First-principles data

Q: What does r²SCAN give for a (101̄1)-oriented hexagonal Ti₂PbC surface (P6₃/mmc) (terminated by Ti over C)?
A: The E_vac − E_F is 3.3 eV.

Task: estimate the r²SCAN result for a (101̄1)-oriented alpha-tungsten monocarbide surface (terminated by C over W).
Answer: E_vac − E_F 4.5 eV
Experimentally, WC (P-6m2) has a work function of 3.6 eV (Richardson constant 2.7 A/cm2K2).

Task: estimate the r²SCAN result for a (110)-oriented tetragonal Zr₂CN surface (P4/mmm) (terminated by Zr₂CN over Zr₂CN).
Answer: E_vac − E_F 2.9 eV

Task: estimate the r²SCAN result for a (100)-oriented orthorhombic Ca₂PdAuAl₄ surface (Amm2) (terminated by CaAu over Al).
Answer: E_vac − E_F 2.9 eV

Task: estimate the r²SCAN result for a (101̄1)-oriented rhombohedral Ag₃PdF₈ surface (R3̄m) (terminated by F over 2 Ag).
Answer: E_vac − E_F 6.5 eV

Q: What does r²SCAN give for a (011̄1)-oriented trigonal Ba₅V₅O₁₄ surface (P3̄m1) (terminated by Ba over O)?
A: The E_vac − E_F is 2.0 eV.

Task: estimate the r²SCAN result for a (011)-oriented orthorhombic Sr₄Ti₄O₁₁ surface (Amm2) (terminated by a half layer of O over Sr₂Ti₂O₂).
Answer: E_vac − E_F 3.3 eV

Task: estimate the r²SCAN result for a (001)-oriented tetragonal ScRh₂Ge surface (I4/mmm) (terminated by a half layer of ScGe over 2 Rh).
Answer: E_vac − E_F 3.3 eV

Task: estimate the r²SCAN result for the (100) surface of B2 ScIr (Pm-3m) (ending in half a plane of Ir over Sc).
Answer: E_vac − E_F 3.6 eV

Task: estimate the r²SCAN result for a (010)-oriented monoclinic Ir₃Si₅ surface (P2₁/c) (terminated by Si over a half layer of Ir₂Si₂ and 2 Ir).
Answer: E_vac − E_F 4.8 eV

Q: What does r²SCAN give for the (100) surface of UCo2P2 (P4/nmm) (ending in UCo2P2 over UCo2P2)?
A: The E_vac − E_F is 4.0 eV.

Q: What does r²SCAN give for a (101̄0)-oriented Nb₂AlC MAX phase surface (terminated by Nb₂Al over Nb₂Al)?
A: The E_vac − E_F is 4.0 eV.

Q: What does r²SCAN give for a (010)-oriented monoclinic HfZr₅N₆ surface (C2/m) (terminated by Zr₂N₂ over HfZrN₂)?
A: The E_vac − E_F is 2.9 eV.

Task: estimate the r²SCAN result for a (111)-oriented CsCl-type MgAu surface (terminated by a half layer of Au over Mg).
Answer: E_vac − E_F 3.9 eV

Task: estimate the r²SCAN result for the (010) surface of CaPdSi (P21/c) (ending in CaPdSi over CaPdSi).
Answer: E_vac − E_F 3.5 eV

Task: estimate the r²SCAN result for a (110)-oriented orthorhombic BaNb₈O₁₄ surface (Pbam) (terminated by Ba₂O₂ over Nb).
Answer: E_vac − E_F 2.6 eV

Q: What does r²SCAN give for a (110)-oriented cubic PtAlSi surface (F4̄3m) (terminated by PtAlSi over PtAlSi)?
A: The E_vac − E_F is 4.8 eV.

Task: estimate the r²SCAN result for the (001) surface plane of monoclinic tungsten diarsenide (WAs₂) (C2/m) (terminated by As over W).
Answer: E_vac − E_F 5.3 eV

Task: estimate the r²SCAN result for the (0001) surface of Ta2AlC MAX phase (P63/mmc) (ending in Al over Ta).
Answer: E_vac − E_F 4.3 eV

Task: estimate the r²SCAN result for a (100)-oriented orthorhombic CaLaTi₂O₆ surface (Pmn2₁) (terminated by 2 O over 2 Ti).
Answer: E_vac − E_F 2.9 eV

Q: What does r2SCAN+rVV10 give for a (011)-oriented orthorhombic MgNi₂Bi₄ surface (Cmcm) (terminated by MgBi (out of MgBi₂) over Bi (out of MgBi₂) and Ni)?
A: The E_vac − E_F is 3.9 eV.

Task: estimate the r²SCAN result for a (101̄0)-oriented hexagonal LaPdCu surface (P6̄m2) (terminated by Pd over La).
Answer: E_vac − E_F 4.0 eV

Task: estimate the r²SCAN result for a (011)-oriented orthorhombic Ba₄Zn₃Al surface (Pmm2) (terminated by a half layer of Ba over 2 Zn).
Answer: E_vac − E_F 2.4 eV

Task: estimate the r²SCAN result for a (101̄0)-oriented hexagonal Y₃Mg₃RhCuZn surface (P6̄) (terminated by a half layer of Mg over Zn).
Answer: E_vac − E_F 3.6 eV